Simulation summary

formula, system, functional, remark, result
Ti substituting for Si near the interface of SiO2 on Si3N4, "1.1 Å into the amorphous SiO2 from interface 2, at a site bonded to 1 N + 3 O, Fermi level at the VBM of amorphous Si3N4, against hcp Ti and Si", HISS, one site in one model; a hybrid's energy for a metal is a doubtful reference; not checked against measurements, E_f (q = 0) -0.62 eV; E_f (q = -1) 2.30 eV
CF3C(O)CC(CF)O on Al/Cu-terminated θ-CuAl2(101), -, r2SCAN+rVV10//rev-vdW-DF2, the same calculation in rev-vdW-DF2 missed its lab check, "ΔE_form (ref. H2O(g), CH4(g), HF(g), H2(g)) 9.34 eV"
gallium vacancy near the interface of HfO2 with the (110) surface of GaAs, "1.1 Å into the GaAs from interface 2, the lower (110) face of GaAs against HfO2, at a site bonded to 3 As + 1 O, Fermi level at the VBM of GaAs, against α-Ga", HSE06, one site in one model; includes a wider rearrangement of the stack; not converged with the cell's size; a hybrid's energy for a metal is a doubtful reference; not checked against measurements, E_f (q = -2) 4.13 eV; E_f (q = -3) 4.46 eV
P on Si's site near the interface of SiO2 on the polar faces of 4H-SiC, "1.4 Å into the 4H-SiC from interface 2, the C face, (000-1), of 4H-SiC against SiO2, at a site bonded to 4 C, Fermi level at the VBM of 4H-SiC, against black P and Si", HSE06, one site in one model; not checked against measurements, E_f (q = +1) -0.83 eV; E_f (q = -1) 7.03 eV
Al(Me-amd) adsorbed on Al-terminated NiAl(100), "Me-amd: N,N'-dimethylacetamidinate", r2SCAN+rVV10//rev-vdW-DF2, the same calculation in rev-vdW-DF2 missed its lab check, "reaction energy to form it from solid aluminum and gaseous CH4, NH3 and H2 1.96 eV"
copper interstitial close to the amorphous Al2O3/amorphous InGa3Zn2O8 interface, "1.0 Å into the amorphous InGa3Zn2O8 from interface 2, bonded to 4 O at charge +3, bonded to 2 O at charge +1, Fermi level at the VBM of amorphous InGa3Zn2O8, against fcc Cu", HSE06, one site in one model; includes a wider rearrangement of the stack; the defect moves or rebonds away from this site; not converged with the cell's size; a hybrid's energy for a metal is a doubtful reference; not checked against measurements, E_f (q = +3) -4.73 eV; E_f (q = +2) -4.33 eV
"SiHCl2(ads) on CoSi2(111) (Si-term., 3.6 CO/nm² preadsorbed)", in-plane cell area 1.12 nm², r2SCAN+rVV10//rev-vdW-DF2, the same calculation in rev-vdW-DF2 missed its lab check on clean surfaces, "formation energy E_f with respect to gaseous HCl, SiH4 and H2 -2.48 eV; change in E_ads with respect to the pristine surface (positive = less strongly bound) 0.33 eV"
CHCHCHCHCCH/W(110), -, r2SCAN+rVV10//rev-vdW-DF2, the same calculation in rev-vdW-DF2 missed its lab check, formation energy w.r.t. CH4(g) + H2(g) 3.48 eV